{"compound": "interstitial H near the interface of SiO2 on Si0.75Ge0.25(110) strained to Si", "system": "9.4 Å into the Si0.75Ge0.25 from interface 2, bonded to 1 Ge + 1 Si at charge +1, bonded to 1 Si at charge -1", "method": "HISS", "remark": "one site in one model; shallow levels aren't counted; includes a wider rearrangement of the stack; its depth differs with its charge", "lowest-energy charge state with the Fermi level at the Si0.75Ge0.25 valence band edge [e]": 1, "lowest-energy charge state with the Fermi level at the Si0.75Ge0.25 CBM [e]": -1}
{"compound": "N on Si's site near the interface of pseudomorphic Si0.75Ge0.25 on Si(001)", "system": "Δz = 3.7 Å into Si from interface 1, site with coordination 4 (all Si)", "method": "TASK", "remark": "one site in one model; shallow levels aren't counted", "lowest-energy charge state with the Fermi level at the Si0.75Ge0.25 valence band edge [e]": 0.00, "lowest-energy charge state with the Fermi level at the Si0.75Ge0.25 CBM [e]": -1}
{"compound": "V_Ge near the interface of HfO2 over SiO2 on Si0.75Ge0.25(001) biaxially strained to Si", "system": "4.5 Å into the Si0.75Ge0.25 from interface 4, the lower (001) face of Si0.75Ge0.25 against SiO2, site bonded to 1 Ge + 3 Si", "method": "r2SCAN", "remark": "one site in one model; shallow levels aren't counted; a nearby site is lower; a lower state of another sort isn't counted", "lowest-energy charge state with the Fermi level at the Si0.75Ge0.25 valence band edge [e]": 0.00, "lowest-energy charge state with the Fermi level at the Si0.75Ge0.25 CBM [e]": -2}